At the r2SCAN+rVV10 level, amorphous As$_{18}$Se$_{43}$S$_{39}$ (at.%) (remark: a learned potential made the glass; this method failed its lab check; its conductivities tend to be low) shows an AF thermal conductivity at 600 K of 0.138 W/m-K.